Computed values

With HSE06 hybrid DFT, we obtain for a neutral titanium vacancy (site 2 of 3) in zirconium titanium carbide (ZrTi5C6) (space group C2/m) (36-site supercell) a density of states within about 0.4 eV of the Fermi energy of 0.176 states/eV per atom.
With DFT (PBEsol), we obtain for a neutral native palladium interstitial in lutetium palladium silicide (LuPd2Si2) (space group I4/mmm) (25-site supercell) a density of states within about 0.4 eV of the Fermi energy of 0.447 states/eV per atom.
With DFT (PBEsol), we obtain for zirconium niobium oxide (Zr3NbO) (space group Pm-3m) a density of states within about 0.4 eV of the Fermi energy of 0.905 states/eV per atom.
With BEEF-vdW, we obtain for LaNi4Zn8 intermetallic (space group C2/m) a density of states within about 0.4 eV of the Fermi energy of 0.583 states/eV per atom.